PBEsol (partly with r2SCAN force constants) + T-matrix and Boltzmann transport run on InP, F in an interstitial position, -1 charge state, 1 × 10²⁰ defects per cm³, excluding phonon scattering by free carriers (remark: the same calculation in r2SCAN missed its lab check on dopants that give free carriers; the defect's scattering is probably a little low) finished: lattice thermal conductivity at 300 K (free paths limited by boundaries to 20 nm) = 3.95 W/(m K), lattice thermal conductivity at 300 K (free paths limited by boundaries to 100 nm) = 9.01 W/(m K), lattice thermal conductivity at 300 K (free paths limited by boundaries to 1000 nm) = 18.7 W/(m K)
harmonic transition-state theory on r2SCAN+rVV10//rev-vdW-DF2 run on SiH3OC(CF3)(CHC(CF3)(O))* → SiH2OC(CF3)(CHC(CF3)(O))* + H* on Ir(111) (remark: the same calculation in rev-vdW-DF2 missed its lab check on barriers; a pose with a barely broken bond is lower; the path may rise further; it probably has a faster way to split; only an estimate, as no saddle converged) finished: log10 of the backward rate constant in s⁻¹ (300 °C, per site at unit coverages) = -19.7
r2SCAN+rVV10 run on Br-passivated Si(001)-(2×1), reaction H2(g) + Br* → H* + HBr(g) (exchange with a surface group; the two bonds swap partners) at a surface Si atom, 2.36 nm² surface cell (remark: not checked against measurements) finished: activation barrier (from the adsorbed state) = 2.00 eV, transition-state energy (relative to the separated reactants) = 1.97 eV, reverse barrier (from the adsorbed products) = 1.35 eV
LAK on r2SCAN geometries run on amorphous In-Ga-Zn oxide (In:Ga:Zn = 5:1:6), In atom (bonded to 5 O; to 4 O without the defect; 3.44 Å from the defect) at interstitial H (charge -1; as H on metal; nearest metals Zn at 1.7 Å, Zn at 1.7 Å, Ga at 2.8 Å, Zn at 3.0 Å and In at 3.1 Å) (remark: such values missed their lab check, which had only other elements; a learned potential made the glass; usually not the lowest form at this charge) finished: quadrupole coupling C_Q of ¹¹⁵In = 262 MHz
harmonic transition-state theory on optB88-vdW//rev-vdW-DF2 run on AlH3Br* + ScBr2* → AlH2Br* + ScHBr2* on Al3Sc(111) (Al/Sc termination) (remark: the same calculation in rev-vdW-DF2 missed its lab check on barriers; a lower minimum lies just before the saddle; further bonds break past the saddle) finished: log10 of the forward rate constant in s⁻¹ (200 °C, per site at unit coverages) = 13.0, log10 of the forward rate constant in s⁻¹ (300 °C, per site at unit coverages) = 13.1, log10 of the forward rate constant in s⁻¹ (400 °C, per site at unit coverages) = 13.1
HSE06 + Boltzmann transport with a constant relaxation time run on Hf2Ge in I4/mcm, r2SCAN structure (remark: the same calculation in r2SCAN missed its lab check on Hall coefficients for a constant mean free path; so anisotropic that a polycrystal's value can lie far from the mean) finished: ordinary weak-field Hall coefficient at 295 K (negative if electron-like) (field along a) = 2.81 ×10⁻¹⁰ m³/C, ordinary weak-field Hall coefficient at 295 K (negative if electron-like) (field along c) = 23.0 ×10⁻¹⁰ m³/C, ordinary weak-field Hall coefficient at 295 K (negative if electron-like) (averaged over directions) = 9.56 ×10⁻¹⁰ m³/C
DFT (PBEsol) run on 2×1-reconstructed (100) face of germanium with each row consisting of identically oriented OH–Ge–Ge–H dimers, band of the O-H stretch of OH bonded to Ge and Hf (one mode per cell) at the reacting site after the step O-H* + HfCl4 → O-HfCl3* + HCl, cell area 1.3 nm² (remark: not checked against measurements; the product may have lower forms; rough, from few k-points) finished: infrared intensity (per cell, summed over both in-plane directions) = 18 km/mol
ωB97M-V//ωB97X-D3(BJ) run on gas-phase dissociation MoO2Cl2(NHMe2)⁺ (in loosely held pieces) → MoO2Cl2 + HNMe2⁺ (remark: not checked against measurements) finished: dissociation energy at 0 K = 0.53 eV